Pt3TaS4Se4 [P3m1], V_Pt⁰ center (site 1 of 3), supercell size: 36 atoms, reference: pure elements / TM (remark: doubtful: it includes the strain energy of another functional's geometry) / E_f 3.6 eV
CoLa2Ge2 [C2/m] / AM05 / near-Fermi-level density of states (DOS, window half-width ≈ 0.4 eV) 0.858 states/eV per atom